DFT results

Compound; Space group; Case; Functional; Remark; Workfunction [eV]
orthorhombic GaO(110) slab; Imm2; 8.6 Å thick film; HSEsol; doubtful; 5.2
tetragonal MoCr4(100) slab; I4/m; 9.7 Å thick film; DFT-LDA; -; 4.4
tetragonal Sm2Ti2O5S2(101) slab; I4/mmm; 7.5 Å thick film; GGA-PBEsol; -; 4.7
InAl2C; P63/mmc; (10-10) surface, 8.1 Å film; r²SCAN; doubtful: the k-mesh, or the interpolation on it, may be too coarse; 3.7
Mg3Ir2Ag; -; (110) film, about 11 Å thick (on the ordered crystal's own axes), with Cu for the outermost Ag; BEEF-vdW; -; 4.5
rhombohedral Li2IrCl6; R-3; isolated sheet, thickness 1 layer; rVV10; -; 7.0
hexagonal WMo3Ru4(11-20) slab; P-6m2; 6.9 Å thick film; HSE; -; 4.1
B2 VTc(110) slab; -; 10.6 Å thick film; v2-sregTM; -; 4.8